Calculations on the (10-10) surface of Ti2ZnN (P63/mmc) with RPBE yield a RPBE adsorption energy of O of -2.46 eV.
Calculations on eta6-Cu5Sn4 with RPBE (remark: +0.90 eV and +0.74 eV on other faces) yield a RPBE adsorption energy of O of 0.602 eV.
Calculations on the (001) surface of BaPt2Al5 (Immm) with RPBE yield a RPBE adsorption energy of O of -1.695 eV.
With RPBE, we obtain for a (0001)-oriented CuGeAsSe surface (R3m, #160) (remark: relaxed again to a volume 9% larger than its try's) a RPBE adsorption energy of O of 1.12 eV, a RPBE Ead(CO) of -0.57 eV and a ΔE_O* − ΔE_CO* from RPBE of 1.69 eV.
With RPBE, we obtain for a (201)-oriented Zr3Ga2 surface (P4/mbm, #127) (slab: large) a RPBE adsorption energy of O of -3.009 eV.
Calculations on Na2NiO3 (C2/m) with RPBE (remark: relaxed again to a volume 10% larger than its try's) yield a RPBE adsorption energy of O of 2.24 eV, a RPBE adsorption energy of Cl of -0.12 eV and an oxygen adsorption energy minus chlorine adsorption energy calculated with the RPBE functional of 2.36 eV.
Calculations on a (11-20)-oriented LuCuSn surface (P6_3mc, #186) (slab: large) with RPBE yield a RPBE adsorption energy of O of -2.054 eV.
With RPBE, we obtain for a (112)-oriented MoSi2-type TaNi2 surface a RPBE adsorption energy of O of -1.25 eV.
Calculations on the (010) surface of Pt3Sn2Sb4 (Pbca) (slab: large) with RPBE yield a RPBE adsorption energy of O of 0.86 eV.
Calculations on a (110)-oriented ε-Co surface (P4_132, #213) with RPBE yield a RPBE adsorption energy of O of 0.22 eV.
With RPBE, we obtain for a (111)-oriented TiMnGa2 surface (P4/mmm, #123) a RPBE adsorption energy of O of -1.214 eV.
With RPBE, we obtain for a (01-12)-oriented Ta5Ga2C3 surface (R-3m, #166) a RPBE adsorption energy of O of -1.355 eV.
Calculations on the (110) surface of tetragonal YC2 (I4/mmm) with RPBE yield a RPBE adsorption energy of O of -0.112 eV.
Calculations on a (10-10)-oriented AcTiGe3 surface (P6_3/mmc, #194) with RPBE yield a RPBE adsorption energy of O of -0.694 eV.
Calculations on a (131)-oriented LaRhGe2 surface (Cmcm, #63) with RPBE yield a RPBE adsorption energy of O of -1.04 eV, a RPBE adsorption energy of N of -0.45 eV and a nitrogen adsorption energy minus oxygen adsorption energy calculated with the RPBE functional of 0.59 eV.
With RPBE, we obtain for a (100)-oriented beta-W surface a RPBE adsorption energy of O of -1.68 eV, a RPBE adsorption energy of C of 0.99 eV and a carbon adsorption energy minus oxygen adsorption energy calculated with the RPBE functional of 2.67 eV.
Calculations on a (010)-oriented long-period superstructure epsilon-Cu3Sn surface with RPBE yield a RPBE adsorption energy of O of 1.18 eV, a RPBE Ead(CO) of -0.39 eV and a ΔE_O* − ΔE_CO* from RPBE of 1.57 eV.
Calculations on a (101)-oriented Cu2GeTeSe2 surface (Imm2, #44) with RPBE yield a RPBE adsorption energy of O of 1.49 eV, a RPBE Ead(CO) of -0.55 eV and a ΔE_O* − ΔE_CO* from RPBE of 2.04 eV.
Calculations on a (10-1)-oriented MnFe3Ga2 surface (C2/c, #15) with RPBE yield a RPBE adsorption energy of O of -0.289 eV.
With RPBE, we obtain for a (0001)-oriented YNi6Ge4 surface (P-6m2, #187) (slab: large) a RPBE adsorption energy of O of -0.80 eV.